Formula  Space group  Case  Method  Remark  Result
ordered Ga0.25Al0.75As  #8  germanium on the gallium site (site 1 of 2), 1/4 substitution  r²SCAN+D3(BJ)-ATM  doubtful: the moment doesn't fit the electron count, so bands are partly filled on this k-mesh  net μ_spin per cell 0.776 μ_B; maximum local spin moment 0.116 μ_B
Ruddlesden-Popper Ba2O4Zr  #139  germanium on the oxygen site (next to 1 Zr), 1/20 substitution  vdW-DF2  -  net μ_spin per cell 2 μ_B; maximum local spin moment 1.258 μ_B
stannite CdCu2S4Sn  #121  sodium on the tin site, 1/4 substitution  hybrid DFT (HSE06)  doubtful  net μ_spin per cell 1 μ_B
InO3Y  #185  platinum on the indium site, 1/6 substitution  DFT (LDA)  -  net μ_spin per cell 1 μ_B; maximum local spin moment 0.489 μ_B
ZnTa2O6  P42/mnm  Ca substituting for Ta, 1 in 8  DFT-PBEsol  doubtful: the moment doesn't fit the electron count, so bands are partly filled on this k-mesh  net μ_spin per cell 2.058 μ_B; maximum local spin moment 0.329 μ_B
Ca2MgS3  #164  antimony on the magnesium site, 1/4 substitution  r²SCAN+D3(BJ)  doubtful: the moment doesn't fit the electron count, so bands are partly filled on this k-mesh  net μ_spin per cell 0.703 μ_B; maximum local spin moment 0.228 μ_B
InMn2O6Sc  #146  germanium on the indium site, 1/4 substitution  GAM  -  net μ_spin per cell 33 μ_B; maximum local spin moment 4.387 μ_B
Cl12NiSc7  #148  calcium on the scandium site (next to 6 Cl), 1/14 substitution  PBEsol0  -  net μ_spin per cell 1 μ_B; maximum local spin moment 0.670 μ_B
CrIr2Rh  #119  neutral chromium-on-iridium antisite (site 1 of 2), 32-site supercell  MS1  doubtful  net μ_spin per cell 14.76 μ_B; maximum local spin moment 2.300 μ_B
Br2F3Tl5  #12  oxygen on the fluorine site (4-fold site), 1/9 substitution  DFT (LDA)  -  net μ_spin per cell 0.989 μ_B; maximum local spin moment 0.339 μ_B
Al2MgO4  #63  titanium on the magnesium site, 1/6 substitution  DFT (r2SCAN)  -  net μ_spin per cell 2 μ_B; maximum local spin moment 1.454 μ_B
ordered GaP0.375As0.625  #160  neutral arsenic vacancy (site 1 of 5), 48-site supercell  GAM  doubtful: the moment doesn't fit the electron count, so bands are partly filled on this k-mesh  net μ_spin per cell 0.874 μ_B; maximum local spin moment 0.104 μ_B
BaBiCuSe3  #2  cobalt on the copper site, 1/6 substitution  r²SCAN+rVV10  -  net μ_spin per cell 2 μ_B; maximum local spin moment 1.897 μ_B
La2SeF2Cl2  R-3m  neutral La vacancy, 28-atom cell  optB88-vdW  doubtful: the cell, or its vacuum, may be too small for this result  net μ_spin per cell 0.997 μ_B; maximum local spin moment 0.390 μ_B
HRbS  #63  neutral hydrogen self-interstitial, 24-site supercell  optB88-vdW  -  net μ_spin per cell 1 μ_B; maximum local spin moment 0.681 μ_B
LiSe2V  #160  magnesium on the vanadium site, 1/7 substitution  DFT-PBEsol  -  net μ_spin per cell 3 μ_B; maximum local spin moment 0.468 μ_B
K2SCl6  C2/m  Bi substituting for S, 1 in 4  DFT (r2SCAN)  -  net μ_spin per cell 1 μ_B; maximum local spin moment 0.127 μ_B
ScCr2AlS6  R3  neutral Cr vacancy (site 2 of 2), 30-atom cell  DFT-PBEsol  -  net μ_spin per cell 12 μ_B; maximum local spin moment 2.658 μ_B
fcc Fe  Fm-3m  Ge substituting for Fe, 1 in 27  DFT (r2SCAN)  doubtful  net μ_spin per cell 71.89 μ_B
LaCrP2O8  P-3  neutral P vacancy, 36-atom cell  r²SCAN+rVV10  -  net μ_spin per cell 4 μ_B; maximum local spin moment 1.234 μ_B
InAl7P3As5  Cm  neutral P vacancy (next to 2 Al and 2 In), 48-atom cell  SOGGA  doubtful  net μ_spin per cell 0.256 μ_B; maximum local spin moment 0.031 μ_B
Cu2S3Si  #8  chlorine on the sulfur site (next to 3 Cu and 1 Si), 1/18 substitution  WC  -  net μ_spin per cell 1 μ_B; maximum local spin moment 0.294 μ_B
MoOCl3  P21/c  neutral Cl vacancy (site 2 of 3), 40-atom cell  DFT (LDA)  -  net μ_spin per cell 7 μ_B; maximum local spin moment 0.785 μ_B
ordered AlP0.75As0.25  #121  titanium on the aluminum site, 1/16 substitution  MS-PBEl  -  net μ_spin per cell 0.999 μ_B; maximum local spin moment 0.833 μ_B